Computed values

Q: What does r2SCAN+rVV10 give for LiPb2Br5 in Pbam, no. 55?
A: The net moment is 0.0 μB/atom.